DFT results

Zr2RuZn (No. 123); TASK; electronic density of states near the Fermi level (within about 0.2 eV) 0.377 states/eV per atom